Computed values

Formula & Symmetry & System & Theory & Remark & ΔE$_{sub}$ [eV] \\
\hline
CdZn$_{2}$S$_{3}$ & #156 & substitutional aluminum on the cadmium site, on 1 of 4 sublattice sites & DFT-PBEsol & - & 0.1 \\
chalcopyrite ZnSnP2 & I-42d & In substituting for Sn, 1 in 8 & DFT-PBEsol & - & 0.3 \\
breithauptite (NiSb) & #194 & substitutional tin on the antimony site, on 1 of 16 sublattice sites & PET-OMAD-S (machine-learned potential) & - & -0.1 \\
B1 PbTe & - & substitutional aluminum on the lead site, on 1 of 16 sublattice sites & DFT-PBEsol & doubtful & 0.9 \\
TaNbN2 & P-6m2 & Hf substituting for Ta, 1 in 9 & PET-OMat-S (machine-learned potential) & - & -1.3 \\
Sr$_{2}$TiNbO$_{6}$ & #87 & substitutional barium on the strontium site, on 1 of 6 sublattice sites & DFT-PBEsol & doubtful: two programs disagree under PBEsol & 0.0 \\
RuTe$_{2}$ & #205 & substitutional antimony on the ruthenium site, on 1 of 8 sublattice sites & DFT-r2SCAN & doubtful: it includes the strain energy of another functional's geometry & 2.7 \\
W$_{3}$GeSi$_{5}$ & #42 & substitutional gallium on the silicon site (next to 3 Ge, 2 Si and 5 W), on 1 of 15 sublattice sites & PET-OMAD-S (machine-learned potential) & - & 0.6 \\
delta-AuSn & #194 & substitutional antimony on the tin site, on 1 of 16 sublattice sites & MACE-MPA-0 (machine-learned potential) & - & 0.2 \\
PtTe & #166 & substitutional indium on the platinum site, on 1 of 14 sublattice sites & PET-OMat-S (machine-learned potential) & - & 0.8 \\
ZnPb$_{2}$SnO$_{5}$ & #156 & substitutional nitrogen on the oxygen site (site 2 of 5), on 1 of 20 sublattice sites & DFT (LDA) & doubtful: it includes the strain energy of another functional's geometry & 3.1 \\
RhIrO$_{4}$ & #65 & substitutional vanadium on the rhodium site, on 1 of 4 sublattice sites & DFT-PBE & doubtful: it includes the strain energy of another functional's geometry & -4.6 \\
MnP-type NiSi & - & substitutional germanium on the silicon site, on 1 of 16 sublattice sites & DFT-PBEsol & - & 0.5 \\
ordered YSc$_{0.5}$In$_{0.5}$N$_{2}$ & #12 & substitutional tin on the indium site, on 1 of 4 sublattice sites & DFT-PBE & doubtful: it includes the strain energy of another functional's geometry & 0.8 \\
Ga$_{5}$Al$_{2}$PAs$_{6}$ & #8 & substitutional antimony on the arsenic site (site 5 of 6), on 1 of 18 sublattice sites & PBE+D4 & doubtful: it includes the strain energy of another functional's geometry & 0.6 \\
MoN & P63/mmc & Sb substituting for Mo (site 2 of 2), 1 in 16 & DFT-PBE & - & 4.3 \\
GaAlN2 & Pmc21 & B substituting for Ga, 1 in 8 & DFT-PBEsol & doubtful: it includes the strain energy of another functional's geometry & 0.2 \\
WHfSTe3 & P3m1 & V substituting for Hf, 1 in 4 & PET-MAD-S 1.6 (machine-learned potential) & doubtful: it includes the strain energy of another functional's geometry & 1.6 \\
TaNbVN$_{3}$ & #146 & substitutional molybdenum on the tantalum site, on 1 of 4 sublattice sites & DFT-r2SCAN & - & 1.4 \\
MgYAg & #157 & substitutional strontium on the yttrium site, on 1 of 9 sublattice sites & DFT-PBEsol & - & 0.4 \\
HfNbGa$_{4}$ & #47 & substitutional tantalum on the niobium site, on 1 of 6 sublattice sites & PET-OMat-S (machine-learned potential) & - & 0.4 \\
TaMoC$_{2}$ & #187 & substitutional oxygen on the carbon site, on 1 of 24 sublattice sites & DFT-PBE & - & -3.5 \\
Hf$_{2}$TiVO$_{8}$ & #6 & substitutional chlorine on the oxygen site (site 3 of 8), on 1 of 16 sublattice sites & DFT-PBE & doubtful: it includes the strain energy of another functional's geometry & 2.6 \\
Mg2Ag & I4/mmm & Sn substituting for Mg, 1 in 18 & PET-MAD-S 1.6 (machine-learned potential) & - & 0.1 \\